wurtzite SiGe in P63mc, #186, pressure: 2 GPa
functional: PBE0@PBE
calculated direct band gap: 1.738 eV